DFT results

PET-OMAD-S (machine-learned potential) predicts that the (010) surface of B33 HfNi (Cmcm) (14.6 Å film) has a surface energy of 1.6 J/m2.
WC gives a (110)-oriented surface of Nb1 O4 V1 (No. 109) (9.4 Å film) (remark: doubtful: it includes the strain energy of another functional's geometry) a surface energy of 1.2 J/m2.
PET-OMAD-S (machine-learned potential) gives a (010)-oriented surface of Ba1 S2 Sn1 (No. 14) (5.9 Å film) a surface energy of 0.2 J/m2.
r²SCAN gives a (110)-oriented surface of Al2 Co1 Mn1 (No. 123) (5.9 Å film) (remark: doubtful: it includes the strain energy of another functional's geometry) a surface energy of 2.0 J/m2.
LDA gives the (100) surface of PtCoAl (I4mm) (5.5 Å film) (remark: doubtful: it includes the strain energy of another functional's geometry) a surface energy of 2.2 J/m2.
PBE predicts that a (11-20)-oriented surface of 2H-AuAlO2 (No. 194) (7.3 Å film) has a surface energy of 1.2 J/m2.
PBEsol gives a (100)-oriented surface of B1 La1 Ni1 P1 (No. 129) (6.0 Å film) a surface energy of 1.4 J/m2.
AM05 predicts that a (11-20)-oriented surface of Ca1 Mg1 (No. 166) (3.7 Å film) has a surface energy of 0.7 J/m2.
revPBE predicts that a (110)-oriented surface of Mg1 Sr1 (No. 221) (17.8 Å film) (remark: doubtful: it includes the strain energy of another functional's geometry) has a surface energy of 0.5 J/m2.
PW91 predicts that a (11-20)-oriented surface of N1 Nb1 Ta1 (No. 156) (7.7 Å film) (remark: doubtful: it includes the strain energy of another functional's geometry) has a surface energy of 2.8 J/m2.
LDA gives a (11-20)-oriented surface of ordered Mg0.5Zn0.5O (No. 166) (6.1 Å film) (remark: doubtful: it includes the strain energy of another functional's geometry) a surface energy of 2.0 J/m2.
r²SCAN predicts that a (100)-oriented surface of Mo2 W5 (No. 69) (4.8 Å film) (remark: doubtful: it includes the strain energy of another functional's geometry) has a surface energy of 4.0 J/m2.